Simulation summary

- CaF2(111) facet, ligand transfer F* + HCl → Cl* + HF, which hands Cl to a top Ca atom (originally bonded to 7 F), 1.52 nm² cell: r²SCAN+rVV10 d_Cl-Ca (new bond, product) 2.81 Å